Simulation summary

Al<sub>2</sub>O<sub>3</sub> (R-3c) (corundum prototype, stretched to equal strain along both in-plane axes of (10-10), perpendicular strain optimized) was studied in RPBE, where its true stress averaged over the two in-plane directions at ε<sub>biax</sub> = 0.8% equals 3.61 GPa, its true stress averaged over the two in-plane directions at ε<sub>biax</sub> = 2% equals 8.62 GPa, its true stress averaged over the two in-plane directions at ε<sub>biax</sub> = 4% equals 15.9 GPa, its true stress averaged over the two in-plane directions at ε<sub>biax</sub> = 6% equals 21.7 GPa and its true stress averaged over the two in-plane directions at ε<sub>biax</sub> = 8% equals 26.0 GPa. an unsupported (101) nanosheet comprising 8 cationic layers of orthorhombic Pca21-Hf<sub>0.5</sub>Zr<sub>0.5</sub>O<sub>2</sub> (c-axis polarization, alternating hafnium and zirconium planes, H<sub>2</sub>O uptake of 4 per 37 Å² per side) was studied in r2SCAN+rVV10 (remark: not checked against measurements; it may have no barrier to the lower form; only metastable), where its cation Bader charge averaged over cation layer 7 (layer 1 at the positive polar face) equals 2.68 e and its cation Bader charge averaged over cation layer 8 (layer 1 at the positive polar face) equals 2.70 e. Within one-shot HSE06 on r2SCAN+rVV10 orbitals and geometries, an unsupported (111) nanosheet comprising 10 cationic layers of orthorhombic Pca21-ZrO<sub>2</sub> (polar along c, both faces bare) (remark: not checked against measurements; includes the effect of the field from its faces' net charge) is found to have a slab energy in excess of the bulk crystal divided by the total area of both surfaces of 1.373 J/m^2 and an E − E(bulk monoclinic P21/c) of 258.4 meV per cation. a 5-layer stack of H-MoTe2 in AbA CaC AbA CaC AbA stacking (site order: bottom to top, uppercase = anion) was studied in HSE06 on r2SCAN+rVV10 geometries (remark: not checked against measurements), where its mean on-site electrostatic potential of layer 2 with respect to that of layer 1 (layers labeled from the bottom) equals 57.1 mV, its mean on-site electrostatic potential of layer 3 with respect to that of layer 2 (layers labeled from the bottom) equals -48.5 mV, its mean on-site electrostatic potential of layer 4 with respect to that of layer 3 (layers labeled from the bottom) equals 48.5 mV and its mean on-site electrostatic potential of layer 5 with respect to that of layer 4 (layers labeled from the bottom) equals -57.1 mV.